Computed values

| Formula | System | Theory | Remark | Substitution energy (Mo taken from solid Mo, Ti returned to solid Ti) [eV] | Segregation energy (from the like site 4.5 Å deep, negative if this site is favored) [eV] |
|---|---|---|---|---|---|
| Mo in place of one Ti atom 1.0 Å below the Si-terminated C49-TiSi2(021) surface | axes a < c < b | BEEF-vdW on rescaled rev-vdW-DF2 geometries | the same calculation in rev-vdW-DF2 missed its lab check on pure metals; the real surface would probably be partly covered by its own adatoms | 0.60 | -0.34 |